Calculated properties

A native O interstitial next to a Si substitutional on Hf in m-HfO2 (charge -1, spin 1/2, about C1 symmetry, nucleus: Si with 4 O at 1.63 to 1.66 Å, part of the defect, 3.09 Å from the atom with the most spin) was studied in HSE06 hybrid DFT (remark: this charge is never the stable one; the isotropic part lacks core polarization), where its isotropic ²⁹Si hyperfine coupling a equals 6.90 MHz and its axial ²⁹Si hyperfine coupling b (A∥ = a + 2b) equals -2.33 MHz.

monoclinic (P21/c) HfO2 with Y on 12.5% and Si on 6.25% of cation sites and compensating vacancies on 3.12% of O sites (fully relaxed, single Hf26Y4Si2O62 SQS) was studied in r2SCAN+rVV10, where its effective coordination number of O equals 3.0 and its mean bond length of O equals 2.071 Å.

Within rev-vdW-DF2, RhBr3 (space group C2/m) (remark: has imaginary modes) is found to have a shortest Br-Br distance of 3.393 Å and a shortest Br-Rh distance of 2.494 Å.

Within RPBE//rev-vdW-DF2, the reaction Rh(acac)* + O* → Rh* + CH3C(O)2CHC(CH3)O* on Rh(111) (acac: acetylacetonate) (remark: this method puts whole depositions too far uphill) is found to have a reaction energy (each species adsorbed separately) of 1.20 eV.

O3 adsorbed on β-Si3N4(0001) with 6.0 NH2 and 6.0 NH per nm² (coverage 0.67 per nm², reacted: split into O2 (on Si) and NOH2 (with NH2 from the surface, unbound), 1 O-O bond opened) was studied in r2SCAN+rVV10 (remark: not checked against measurements; other products may be lower), where its reactive adsorption energy from the gas (negative if exothermic) equals -1.61 eV.

(B, Lu)-codoped AlN in the rocksalt structure (8.33% and 8.33% of cation sites, respectively) (fully relaxed, single Al40B4Lu4N48 SQS) was studied in r2SCAN+rVV10 (remark: not checked against measurements), where its lattice constant a equals 4.127 Å.

W(110) with one W atom 4.4 Å below the surface replaced by Si was studied in BEEF-vdW on rescaled rev-vdW-DF2 geometries (remark: the same calculation in rev-vdW-DF2 missed its lab check on pure metals), where its substitution energy (Si taken from solid Si, W returned to solid W) equals 0.53 eV.

the gas-phase reaction Mo(NEtMe)6 + H2O → Mo(NEtMe)5(OH) + HNEtMe was studied in PBE0-D3(BJ) (remark: not checked against measurements; the barrier from the reactants' complex may be much higher), where its activation enthalpy at 298 K (one step, from separated reactants) equals 190.4 kJ/mol and its activation entropy at 298 K and 1 bar (one step, from separated reactants) equals -188 J/(mol K).

Within DFT (PBEsol), the perovskite compound SrTiO3 ((110) film at +2% biaxial strain, space group Cc, pseudocubic axes a ≤ b) (remark: not checked against measurements) is found to have a lattice constant a of 3.909 Å, a lattice constant b of 3.909 Å, a lattice constant c of 3.971 Å, a volume per formula unit of 60.65 Å³, a mean bond angle at the anions that join octahedra of 169.3 degrees and a largest deviation of a cell angle from 90° of 1.8 degrees.

A Zn atom (neighbours O at 1.88, 1.89 and 1.97 Å; nearest metal Zn at 2.95 Å; 2.38 Å from the defect) at an O vacancy (charge +2; the missing O was bonded to 1 In and 3 Zn; nearest metals In at 2.0 Å, Zn at 2.4 Å, Zn at 2.4 Å, Zn at 2.5 Å and Zn at 3.1 Å) in amorphous mixed oxide of indium, gallium and zinc in the atomic proportions 1:1:4 was studied in LAK on r2SCAN geometries (remark: such values missed their lab check; a learned potential made the glass), where its quadrupole coupling C_Q of ⁶⁷Zn equals 48.8 MHz and its field-gradient asymmetry η equals 0.58.

Within r2SCAN meta-GGA, the Σ17 [001](530) STGB of an fcc silver bicrystal (remark: not checked against measurements) is found to have a work of separation of 1.68 J/m².

Within HSE06 hybrid DFT, a Fe substitutional on Al in α-Al2O3 (charge +2, spin 3/2, about C3 symmetry, nucleus: O with 4 Al at 1.84 to 2.00 Å, 3.51 Å from the atom with the most spin, mean of 3 alike) is found to have an isotropic ¹⁷O hyperfine coupling a of -0.71 MHz, an axial ¹⁷O hyperfine coupling b (A∥ = a + 2b) of -0.51 MHz, a quadrupole coupling eQVzz/h of ¹⁷O of 2.40 MHz, a field-gradient asymmetry η of 0.54, a net spin on the atom (in its Voronoi cell) of 0.005 electrons and a net p spin on the atom (in its PAW sphere) of 0.005 electrons.

An O atom (bonded to 2 In and 1 Ga; 3.03 Å from the defect) at an O vacancy (charge 0; the missing O was bonded to 4 In; nearest metals In at 1.7 Å, In at 2.1 Å, In at 2.2 Å, In at 2.4 Å and Ga at 3.4 Å) in amorphous mixed oxide of indium, gallium and zinc in the atomic proportions 3:1:2 was studied in LAK on r2SCAN geometries (remark: such values missed their lab check; a learned potential made the glass; includes a lasting rearrangement of the glass), where its quadrupole coupling C_Q of ¹⁷O equals 4.16 MHz.

An In atom (bonded to 5 O at 2.04 to 2.19 Å) in amorphous In-Ga-Zn oxide (In:Ga:Zn = 2:1:1) (defect-free, quenched sample 5) was studied in r2SCAN meta-GGA (remark: such values missed their lab check, which had only other elements; a learned potential made the glass), where its quadrupole coupling C_Q of ¹¹⁵In equals 258 MHz and its field-gradient asymmetry η equals 0.66.

A Na substitutional on Al in cubic AlP (defects of charge -2 at 1 × 10²⁰ cm⁻³, no scattering by free electrons or holes) was studied in PBEsol (partly with r2SCAN force constants) + T-matrix and Boltzmann transport (remark: the same calculation in r2SCAN missed its lab check on dopants that give free carriers; the defect's scattering is probably a little low), where its mean phonon-defect scattering rate from the force-constant change alone (1 THz) equals 0.51 ns⁻¹, its mean phonon-defect scattering rate from the force-constant change alone (1.5 THz) equals 5.1 ns⁻¹, its mean phonon-defect scattering rate from the force-constant change alone (2 THz) equals 310 ns⁻¹, its mean phonon-defect scattering rate from the force-constant change alone (3 THz) equals 100 ns⁻¹, its mean phonon-defect scattering rate from the force-constant change alone (4 THz) equals 99 ns⁻¹ and its mean phonon-defect scattering rate from the force-constant change alone (6 THz) equals 83 ns⁻¹.

Within ωB97X-D3(BJ), the gas-phase reaction Ru(EtCp)(dmpd) + SiH(NH2)3 → RuH(dmpd) + Si(NH2)3(cyclo[C(CH2CH3)CHCHCHCH]) (second reactant: a molecular model of a hydride on nitride; surface modeled: silicon nitride; dmpd: 2,4-dimethylpentadienyl) is found to have a Ru-H distance (new bond in the first product) of 1.64 Å, a Ru-H Mayer bond order (new bond in the first product) of 0.88, a Hirshfeld charge on the Ru in the first product of 0.33 e, a Si-C distance (new bond in the second product) of 1.92 Å, a Si-C Mayer bond order (new bond in the second product) of 0.85 and a Hirshfeld charge on the Si in the second product of 0.45 e.

the gas-phase dissociation As(SiMe3)Cl2 → AsCl2 + SiMe3 was studied in ωB97M-V//ωB97X-D3(BJ) (remark: not checked against measurements), where its bond dissociation energy at 0 K equals 2.80 eV.

the gas-phase dissociative ionization e⁻ + SrF → Sr + F⁺ + 2 e⁻ was studied in B2GP-PLYP-D3(BJ)//ωB97X-D3(BJ) (remark: not checked against measurements), where its thermochemical threshold energy at 0 K equals 22.85 eV.

Within LAK + Boltzmann transport, Al-terminated D513 Ni2Al3(0001) with a flat, clean surface (surface termination: first layer 1.00 Å above second layer ((Ni)), primitive in-plane cell) (remark: the same calculation in r2SCAN missed its lab check on pure metals) is found to have a diffuseness 1 - p of electron scattering (share of drift momentum lost, 0 if specular) of 0.081, an added resistivity times thickness per surface of a thick film of 1.52 μΩ cm nm, a diffuseness 1 - p of electron scattering (share of drift momentum lost, 0 if specular) (before relaxation) of 0.082 and an added resistivity times thickness per surface of a thick film (if it were fully diffuse) of 18.82 μΩ cm nm.

Within r2SCAN+rVV10, monoclinic (P21/c) ZrO2 with uncompensated vacancies on 3.12% of the O sites (stress-free, Zr32O62 cell) is found to have a mean Born effective charge of Zr of 5.21 e and a mean Born effective charge of O of -2.69 e.

Within DFT (PBEsol), a supported Ta_3 cluster on bare RuO2(110) (lowest-energy structure found, surface reactions included) (remark: the same calculation in r2SCAN+rVV10 missed its lab check; an atom lies within the surface; it reacts with the surface, and a lower structure may well be missing; the slab's magnetism may be an artefact) is found to have a binding energy per atom against isolated adatoms (positive if bound) of -0.20 eV, an energy per atom relative to the bulk metal of -2.82 eV and a binding energy per atom against free atoms (positive if bound) of 11.75 eV.

a lone Mo atom on otherwise adsorbate-free θ-TaN(0001) with Ta as the outermost layer was studied in r2SCAN+rVV10 (remark: this method missed its lab check on barriers; the program warned about an electronic state; the slab's magnetism may be an artefact), where its hopping diffusion barrier in the easiest direction equals 0.305 eV.

Within r2SCAN meta-GGA, an excess hydrogen atom in a-W2N (in one cell, at the highest saddle of the easiest endless path, with nearby atoms W 1.77, W 1.90, W 1.91, W 2.24 Å away) (remark: a learned potential made the glass) is found to have a Bader charge of H of -0.51 e, a rough partial volume of H of 2.5 Å³ and a largest displacement of a host atom (one of W) of 0.18 Å.

perovskite SrTiO3:Hf (1 Hf_Ti per 4 f.u.) (single-domain (110) thin film, 0% in-plane biaxial strain, P1 structure, pseudocubic notation with a ≤ b, 0 K, strain held fixed) was studied in r2SCAN+rVV10 with PBEsol's Born charges and ε∞ (remark: this method missed its lab check; for one orientation of the dopants; the cell is polar, so this may be a frozen ferroelectric's response; omits the quantum motion that keeps real SrTiO3 non-polar), where its mean static permittivity equals 91.3, its static permittivity normal to the film equals 93.2, its static permittivity along a equals 103, its static permittivity along b equals 112 and its static permittivity along c equals 58.2.

Within r2SCAN on r2SCAN+rVV10 geometries, intact adsorbed pyrrole on pristine Co(0001) (adsorbate coverage of 1.19 per nm²) is found to have a work function with the adsorbate of 3.47 eV.

Within r2SCAN+rVV10, a Mo interstitial defect in hexagonal BN (remark: the spin is unsure; a lower state may be missing) is found to have a unpaired electrons (charge +2) of 2, a unpaired electrons (charge +1) of 1, a unpaired electrons (charge 0) of 0.0, a unpaired electrons (charge -2) of 0.0, a local moment on the Mo atom (charge +2, in its PAW sphere) of 1.68 μB and a local moment on the Mo atom (charge +1, in its PAW sphere) of 0.92 μB.

(La, Cl) co-doped rutile TiO2 with 1 La replacing Ti and 1 Cl replacing O in 8 formula units (minimum-energy arrangement among those tried, cell and ions relaxed to zero stress, Imm2, a ≤ b along the undistorted rutile axes) was studied in DFT (PBEsol) (remark: not checked against measurements), where its lattice constant a equals 4.904 Å, its lattice constant b equals 4.904 Å, its lattice constant c equals 3.038 Å, its volume per formula unit equals 36.17 Å³ and its largest deviation of a cell angle from 90° equals 8.1 degrees.

Within r2SCAN-D4/SMD//B3LYP-D4, the aqueous cleavage of the Sn-O bond of Sn(OH)3-OGa(OH)2(H2O) (a cluster model of an oxide of In, Ga, Zn or Sn, such as IGZO or ITO) by HF2⁻ (3 additional explicit waters, etchant concentration 1 mol L⁻¹, via initial coordination of the entering ligand to the metal, not the lowest route located) (remark: this method missed its lab check; the metal has fewer neighbors than in many solids, so may react far more easily than its film; the metal may hold too few waters; ωB97M-V's barriers on metals are below measured ones; forms with a further bridge, which can be much lower, were left out) is found to have a Gibbs energy barrier at 25 °C (largest rise from the reactants or any minimum reached first) of 56.9 kJ/mol.

the gas-phase dissociation GeCl2(OH)2 → GeCl2(OH) + OH was studied in ωB97M-V//ωB97X-D3(BJ) (remark: not checked against measurements), where its bond dissociation energy at 0 K equals 4.20 eV.

Within r2SCAN+rVV10, the reaction Zr-O + H2O → Zr-OH + H-O of one molecule with one Zr-O bond in amorphous ZrO2 (at one 2.05 Å bond picked as typical, with the attacked Zr bonded to 6 O, and the leaving O to 3 Zr at angles of 99° and 125° to the bond) (remark: barely checked against measurements; a learned potential made the glass; other bonds change too; probably about 0.2 eV too low, to judge by coupled cluster on molecules; the search is unsure in glasses with a metal; includes the molecule's move from another atom, where it may react more easily; the attacked bond doesn't fully break) is found to have an activation barrier (from the molecule's lowest state beside the bond) of 0.89 eV.

Within LAK + Boltzmann transport with a constant relaxation time, LiTi3S6 (space group P-3m1) (r2SCAN structure) (remark: the same calculation in r2SCAN missed its lab check on Hall coefficients for a constant mean free path; without dispersion, so weakly bound layers or chains may lie too far apart; so anisotropic that a polycrystal's value can lie far from the mean; numerically unsure, as it hardly conducts in one direction) is found to have an ordinary weak-field Hall coefficient at 295 K (negative if electron-like) (field along a) of -12.5 ×10⁻¹⁰ m³/C, an ordinary weak-field Hall coefficient at 295 K (negative if electron-like) (field along c) of -5.74 ×10⁻¹⁰ m³/C and an ordinary weak-field Hall coefficient at 295 K (negative if electron-like) (averaged over directions) of -10.3 ×10⁻¹⁰ m³/C.

Ti(CH3)Br3 on the γ-TiAl(110) surface terminated by Al was studied in rev-vdW-DF2, where its net Bader charge on the adsorbate equals -1.63 e, its work function change on adsorption (one adsorbate per 1.37 nm²) equals 0.23 eV and its highest harmonic wavenumber of the adsorbate equals 3008 cm-1.